Task: estimate the r2SCAN on HSE06 geometries result for a defect pair of C substituting for Al and N substituting for O in alpha-Al2O3 (R-3c) (-1 charge state, S = 1/2, symmetry close to C1) (remark: this charge is never the stable one).
Answer: integrated spin density summed over all Al sites 0.08 electrons, integrated spin density summed over all C sites 0.65 electrons, integrated spin density summed over all N sites 0.09 electrons and integrated spin density summed over all O sites 0.18 electrons